DFT results

amorphous SiO2 with 4.1 OH per nm², O atom (in a molecule with no bond to the surface; bonded to S; accepting an H bond from O; one of 2 alike) of intact adsorbed MeSO3H, coverage 0.69 per nm²; r2SCAN on r2SCAN+rVV10 geometries (remark: one small patch, and a learned potential made the glass; the surface is metastable, as it has a lower form); Bader charge on O in the ground state: -1.33 e; atoms-in-molecules (AIM) charge on O with the core vacancy present and its charge counted: -0.74 e; Bader electrons gained by the adsorbate upon core-hole creation (overestimates the charge transfer): 0.09